DFT results

With rev-vdW-DF2//r2SCAN+rVV10, we obtain for the reaction Hf* + TMEDA(g) → Hf(TMEDA)* (TMEDA = tetramethylethylenediamine) at a top Hf atom (originally bonded to already come out onto the surface, 6.3 Å from its site, and has 6 F) on m-HfO2(-111) fluorinated to 18.3 F per nm² (in a rebuilt form of the surface, 1.31 nm² cell) (remark: not checked against measurements; the surface has many rebuilt forms, and lower ones may exist; the surface is metastable, as it has a lower form) a ligand-uptake reaction energy of -2.40 eV. With ωB97M-V//r2SCAN+rVV10, we obtain for the reaction AlCl* + F* + HCl(g) → AlCl2* + HF(g) at a top Al atom (originally bonded to 2 O and 2 F) on amorphous Al2O3 with 7.2 F per nm² (1.11 nm² cell) (remark: not checked against measurements; a state may be metastable; one patch of a glass that a learned potential made; the surface is metastable, as it has a lower form) a ligand-uptake reaction energy of 0.36 eV.